{"formula": "FeSi2", "sg": "P4/mmm", "case": "antisite disorder, long-range order parameter 0.74, where 1 is ordered and 0 random, begun with parallel moments", "xc": "GGA-PBEsol", "remark": "not fully relaxed", "minimum Fe–Fe nearest-neighbor distance [Å]": 2.32, "minimum interatomic distance r_min for Fe-Si pairs [Å]": 2.14, "minimum Si–Si nearest-neighbor distance [Å]": 2.27}